r²SCAN predicts that B3AsSe2 [R3m] (carriers: holes, per-atom: 0.1) has a superconducting Tc at 0.1 holes/atom (r2SCAN) of 5.2 K, an anisotropic Tc at a doping of 0.1 holes per atom (r2SCAN) of 5.8 K, an electron-phonon coupling strength calculated with r2SCAN at a hole concentration of 0.1 per atom of 0.53 and an Allen–Dynes log-average phonon frequency (0.1 holes/atom, r2SCAN) of 37.4 meV.